With HSE06 ΔSCF on r2SCAN+rVV10 geometries, we obtain for an O atom (in CH3O3S; bonded to S) of reacted MeSO3H (split into CH3O3S (on Hf) and H (on O)) on hydroxylated monoclinic HfO2(-111), with 2.3 terminal OH and 2.3 bridging OH per nm² (coverage 0.76 per nm²) (remark: not checked against measurements; other products may be lower) a ΔE_B(O 1s) vs. S-bound O in CH3SO3H(g) of -1.59 eV.